DFT results

With B2GP-PLYP-D3(BJ)//ωB97X-D3(BJ), we obtain for the Cl⁻ + In(OH₂)⁺ ion-pair channel of gas-phase InCl(OH₂) under electron impact (remark: not checked against measurements) a 0 K thermochemical limit for the reaction of 6.10 eV.
With PBE0-D3(BJ)//ωB97X-D3(BJ), we obtain for the gas-phase ion-pair formation e⁻ + IrCp(NH3) → Ir(NH3)⁺ + Cp⁻ + e⁻ (remark: not checked against measurements) a 0 K thermochemical limit for the reaction of 8.63 eV.
With rev-vdW-DF2, we obtain for the reaction Ir(acac)* → Ir* + acac* on Al/Ir-terminated IrAl(110) (acac: acetylacetonate) (remark: this method puts whole depositions too far uphill) a reaction energy at infinite separation of the adsorbed species of 0.07 eV.
With RPBE, we obtain for substitutional manganese in cubic columbium (space group #229) (remark: the same calculation in PBEsol missed its lab check) a relaxation volume ΔV_rel of -7.6 Å3, a formation energy sensitivity to equibiaxial tensile strain in the (110) plane, ∂E_form/∂ε of 41 meV/% and a strain coefficient of the formation energy for uniaxial stress along [100], tension positive of 23 meV/%.
Calculations on a phosphorus substitutional on oxygen in polar orthorhombic zirconium(IV) oxide (on the 4a site with 3 Zr + 1 O neighbours at a mean 2.23 Å) with DD-RSH-CAM (remark: an unsure finite-size correction; this method missed its lab check) yield an ε(5+/3+) − Ev of 3.32 eV and an Ec − ε(5+/3+) of 3.14 eV.
Calculations on the reaction SiBr3Cl* → SiBr2Cl* + Br* on Si-terminated ZrSi2(021) (axes c < a < b) with harmonic transition-state theory on optB88-vdW//rev-vdW-DF2 (remark: the same calculation in rev-vdW-DF2 missed its lab check on barriers) yield a lg(k_fwd/s⁻¹) at 200 °C of 11.3, a lg(k_fwd/s⁻¹) at 300 °C of 11.6, a lg(k_fwd/s⁻¹) at 400 °C of 11.8, a log10 of the reverse reaction rate per site in s⁻¹ at unit coverages and 300 °C of -4.1 and a log10 γ at 300 °C, γ = reaction probability per gas-surface collision of -0.7.
With a collision-limit estimate on PBE0-D3(BJ), we obtain for the gas-phase reaction [CdF2]2 → 2 CdF2 (remark: not checked against measurements) a log10(k∞,max/s⁻¹) at 200 °C of 2.3, a log10(k∞,max/s⁻¹) at 300 °C of 4.8 and a log10(k∞,max/s⁻¹) at 400 °C of 6.5.
With scalar-relativistic r²SCAN, we obtain for the isolated neutral Sc–Re diatomic system (lowest electronic state found, relative to the separate atoms) (remark: not checked against measurements) a two-body interaction energy at 0.7 Å separation of 641.8 eV, a two-body interaction energy at 0.8 Å separation of 370.9 eV and a two-body interaction energy at 0.9 Å separation of 217.6 eV.
With ωB97X-V, we obtain for the transition state of the gas-phase reaction MoOF4 + cyclo[NHSiH2NHSiH2] → MoO(cyclo[NSiH2NHSiH2])F3 + HF (singlet path; second reactant: a molecular model of a silazane ring of two Si; surface modeled: silicon nitride) a length of the developing hydrogen–fluorine bond of 1.15 angstrom and a Mayer bond order of the forming H-F bond of 0.52.
With rev-vdW-DF2, we obtain for the band of the symmetric C-H stretch of CH3 bonded to N (3 modes per cell) at the reacting site after the step Hf(NEtMe)4 → Hf(NEtMe)3* + NEtMe* on β-Si₃N₄(0001) with no adsorbed species (1.5 nm² cell) (remark: not checked against measurements; the product may have lower forms) an infrared intensity per cell for polarization perpendicular to the surface of 55 km/mol.
Calculations on the reaction butanal → C4H8O(CH3)* (in which the surface's Si-C bond parts, with what it took from the surface in brackets) on methylated a-SiO₂ (SiOCH model) with 2.8 Si-CH₃ and 1.4 OH per nm² (1.45 nm² cell, gas at 10 Pa) with transition-state theory on rev-vdW-DF2//r²SCAN+rVV10 (remark: this method missed its lab check on sticking probabilities; one patch of a glass that a learned potential made; the slab may have a lower form; with estimated vibrations) yield a log10 of the net rate per site in s⁻¹ at 150 °C, ignoring competing reactions of -24.3, a log10 of the net rate per site in s⁻¹ at 250 °C, ignoring competing reactions of -19.8, a log10 of the net rate per site in s⁻¹ at 350 °C, ignoring competing reactions of -16.8 and a log10 of the net rate per site in s⁻¹ at 450 °C, ignoring competing reactions of -14.6.
With r2SCAN meta-GGA, we obtain for an Cu atom inserted into amorphous SiO₂ (charge +1, mean over cells) (remark: this method missed its lab check; a learned potential made the glass) an activation barrier for moving 10 Å from the ground-state site of 0.75 eV.
Calculations on the removal of one surface atom as InCl3(g) on initially bare bixbyite In₂O₃(111) surface at an adsorbed HCl coverage of 10.1 nm⁻² (1.78 nm² cell) with r²SCAN+rVV10 (remark: not checked against measurements; a rebuilt layer, which a real surface needn't reach; an upper bound) yield an E_rem, lowest value among the sites found, any ligands sourced from the surface of 1.65 eV.
With HSE06 on r²SCAN geometries, we obtain for an O atom (bonded to 1 In, 1 Ga and 1 Zn; 2.32 Å from the defect) at an O vacancy holding two H (charge 0; as two H on metals; the missing O was bonded to 2 Ga and 1 Zn; nearest metals Zn at 1.8 Å, Ga at 2.0 Å, Ga at 2.2 Å, In at 3.6 Å and Zn at 3.7 Å) in amorphous InGaZnO₄ cooled from the melt at 270 K/ps (remark: such values missed their lab check; a learned potential made the glass; includes a lasting rearrangement of the glass) a ¹⁷O quadrupole coupling constant (C_Q) of -5.89 MHz.
With HISS, we obtain for an O vacancy near the interface of amorphous SiO2 on β-Ga2O3(-201) (1.0 Å into the β-Ga2O3 from interface 1, total charge 0, reaction: the O vacancy + H2 → 2 H on its cations) (remark: one path at one site in one model; not checked against measurements) an energy of the initial state with respect to the neutral site plus free H₂ of 0.07 eV, an apparent reaction barrier measured from the isolated neutral site and gaseous H₂ of 2.01 eV and an energy change from the isolated neutral site and gaseous H₂ to the final state of -0.34 eV.
Calculations on a free-standing (112) slab, 0.45 nm thick, of tetragonal niobium monoarsenide (space group #109) (4 atomic layers, unlike faces with the top one Nb-terminated, 300 K, current along [1-10]) with RPBE on rescaled r²SCAN geometries (remark: not checked against measurements) yield a conductance per unit width in the ballistic limit (Fermi energy shifted by -0.2 eV) of 2.75 G₀/nm, a conductance per unit width in the ballistic limit (Fermi energy shifted by -0.1 eV) of 1.21 G₀/nm, a conductance per unit width in the ballistic limit (Fermi energy shifted by +0.1 eV) of 0.757 G₀/nm and a conductance per unit width in the ballistic limit (Fermi energy shifted by +0.2 eV) of 1.66 G₀/nm.
With r²SCAN ΔSCF on r²SCAN+rVV10 geometries, we obtain for an O atom (in C5H6F3O2; bonded to C, and to Si of the surface; accepting an H bond from O) of reacted trifluoroacetylacetone (enol) (turned into C5H6F3O2 (with H from the slab, on Si)) on Si(100)-(2×1), with one H on each dimer atom (coverage 0.85 per nm²) (remark: its lab check passed, but had no case like this; other products may be lower) an O 1s binding energy (referenced to the vacuum level of the adsorbate-free surface, calibrated to one measured line) of 536.85 eV.
Calculations on the reaction of adsorbed Ta(CH₃CH(CH₂)CH₃)F₄ with adsorbed H to give adsorbed TaF₄ and CH₃CH(CH₃)CH₃ on Al-terminated Al₃Ta(110) with harmonic transition-state theory on r²SCAN+rVV10//rev-vdW-DF2 (remark: the same calculation in rev-vdW-DF2 missed its lab check on barriers) yield a log10 of the reverse reaction rate per site in s⁻¹ at unit coverages and 300 °C of 3.4.
Calculations on the aqueous cleavage of the Si-Si bond of Si(AsH2)(SiH3)(OH)-SiH3 (a cluster model of silicon with arsenic) by HF (3 further explicit waters, etchant at 1 mol/L, an alternative to the lowest path found, associative path) with LC-ωPBE-D3(BJ)/SMD//B3LYP-D4 (remark: this method missed its lab check) yield a ΔG‡(25 °C, largest rise from reactants or any earlier minimum) of 113.6 kJ mol⁻¹.
Calculations on the gas-phase dissociative ionization e⁻ + InCl(NMe2)2 → InCl(NMe2) + NMe2⁺ + 2 e⁻ with B2GP-PLYP-D3(BJ)//ωB97X-D3(BJ) (remark: not checked against measurements; a ground state's spin is unsure; the ion is taken intact, though it has a lower isomer) yield a 0 K thermochemical limit for the reaction of 11.01 eV.
With r²SCAN+rVV10, we obtain for the reaction O-H* + SiMe2(NMe2)2 → O-SiMe2(NMe2)* + HNMe2 (SiMe2(NMe2)2 = bis(dimethylamino)dimethylsilane) on disordered RuO₂ on Ru(0001) with an OH density of 3.8 nm⁻² (ruthenium native-oxide model) (1.57 nm² cell) (remark: its electronic state is in doubt; one patch of a glass that a learned potential made) a dTS(H–N) of the bond formed in the reaction of 1.03 angstrom, a dTS(Si–O) of the bond formed in the reaction of 2.25 angstrom, a dTS(O–H) of the bond cleaved in the reaction of 2.16 angstrom, a dTS(Si–N) of the bond cleaved in the reaction of 1.89 angstrom and a minimum possible magnitude of the transition state's imaginary frequency of 43 cm-1.
Calculations on a normal Si-Si bond in the near-interface region of SiO₂ on (001)-oriented Si (model 3) (1.6 Å into the Si from interface 1, total charge 0, reaction: Si-Si + H2 → Si-H + H-Si) with RPBE + transition-state theory with a kT/h prefactor (remark: one path at one site in one model; the reactants have a lower arrangement; not checked against measurements) yield a log10 of the forward rate constant (s⁻¹) from the ZPE-corrected barrier at 125 °C of -5.0 and a log10 of the forward rate constant (s⁻¹) from the ZPE-corrected barrier at 400 °C of 2.5.
Calculations on an iron substitutional on silicon in 4H-carborundum (4H polytype, charge -2, spin 2, on the hexagonal site of Si, about Cs symmetry, nucleus: C with 3 Si at 1.82 to 1.83 Å and 1 Fe at 2.04 Å, 2.04 Å from the atom with the most spin) with r²SCAN on HSE06 geometries (remark: sensitive to the k-mesh; in a test radical the isotropic part was over 25% off the all-electron value) yield an isotropic HFCC for ¹³C of -0.39 MHz and an anisotropic ¹³C HFC A_aniso (A∥ = A_iso + 2A_aniso) of 2.07 MHz.
With r2SCAN meta-GGA, we obtain for GaN (wurtzite), Li content 4.17% and Si content 8.33% of cation sites (stress-free, one quasi-random Ga42Si4Li2N48 cell) (remark: not checked against measurements) a unit-cell dimension a of 3.165 angstrom and a c-axis lattice constant of 5.145 angstrom.